Calculated properties

Calculations on the gas-phase ligand exchange Co(acac)2 + SiCl4 → Co(acac)Cl + SiCl3OC(CH3)(CHC(CH3)(O)) (acac: acetylacetonate) with transition-state theory with Eckart tunneling on PW6B95-D3(BJ)//ωB97X-D3(BJ) (remark: not checked against measurements) yield a log10 of the bimolecular rate constant in cm³/(molecule·s) at 100 °C (high-pressure limit) of -19.3, a log10 of the bimolecular rate constant in cm³/(molecule·s) at 200 °C (high-pressure limit) of -18.4, a log10 of the bimolecular rate constant in cm³/(molecule·s) at 300 °C (high-pressure limit) of -17.8 and a log10 of the bimolecular rate constant in cm³/(molecule·s) at 400 °C (high-pressure limit) of -17.3.
Calculations on the gas-phase protolysis MoH2Cp2 + H2O2 → MoH(OOH)Cp2 + H2 with transition-state theory with Eckart tunneling on ωB97M-V//ωB97X-D3(BJ) (remark: this method missed its lab check on rates) yield a log10 of the bimolecular rate constant in cm³/(molecule·s) at 100 °C (high-pressure limit) of -41.6, a log10 of the bimolecular rate constant in cm³/(molecule·s) at 200 °C (high-pressure limit) of -35.7, a log10 of the bimolecular rate constant in cm³/(molecule·s) at 300 °C (high-pressure limit) of -31.8 and a log10 of the bimolecular rate constant in cm³/(molecule·s) at 400 °C (high-pressure limit) of -29.0.
With transition-state theory with Eckart tunneling on ωB97M-V//ωB97X-D3(BJ), we obtain for the gas-phase oxidative addition of CH₄ to Ir(Me-amd)(CO)₂ to give IrH(Me-amd)(CH₃)(CO)₂ (Me-amd: N,N'-dimethylacetamidinate) (remark: this method missed its lab check on rates; may be far slower at low pressure) a log10 of the bimolecular rate constant in cm³/(molecule·s) at 100 °C (high-pressure limit) of -33.6, a log10 of the bimolecular rate constant in cm³/(molecule·s) at 200 °C (high-pressure limit) of -29.2, a log10 of the bimolecular rate constant in cm³/(molecule·s) at 300 °C (high-pressure limit) of -26.3 and a log10 of the bimolecular rate constant in cm³/(molecule·s) at 400 °C (high-pressure limit) of -24.2.